{"formula": "Sr4Ba3O7", "sg": "Immm", "case": "ε_[001] = -2.4%, uniaxial", "xc": "r2SCAN+SOC", "computed band-gap energy [eV]": 2.8}
{"formula": "RhIr2W", "sg": "Cmcm", "xc": "BEEF-vdW", "computed band-gap energy [eV]": 0.0}